Calculated properties

SiB2N3 [#174], neutral N-site vacancy by r2SCAN → change in net magnetic moment per vacancy 1 Bohr magnetons
Ti3CoNi2Pt6 [#123], neutral Ni-site vacancy by r2SCAN → change in net magnetic moment per vacancy 0.01 Bohr magnetons
Hf3TiO2(AsO4)4 [#8], neutral O-site vacancy by r2SCAN → change in net magnetic moment per vacancy 0.00 Bohr magnetons
CsAlGeO4 [#33], neutral O-site vacancy by r2SCAN → change in net magnetic moment per vacancy 0.00 Bohr magnetons
HfSnS3 [#148], neutral S-site vacancy by HSE06+D3 → change in net magnetic moment per vacancy 0.00 Bohr magnetons
TlAg2Zn2(AsO4)3 [I41/acd], neutral Zn vacancy by r2SCAN (remark: unsure) → change in net magnetic moment per vacancy 0.00 Bohr magnetons
Mg3Cd3Te2Se4 [#115], neutral Cd-site vacancy by r²SCAN+rVV10 → change in net magnetic moment per vacancy 0.00 Bohr magnetons
Sc3SiS2 [#71], neutral S-site vacancy by r2SCAN → change in net magnetic moment per vacancy 0.00 Bohr magnetons